Formula & Symmetry & Method & Remark & Formation enthalpy [eV atom⁻¹] \\
\hline
W$_{3}$MoS$_{2}$Se$_{6}$ & P3m1 & LDA & doubtful: it includes the strain energy of another functional's geometry & -0.72 \\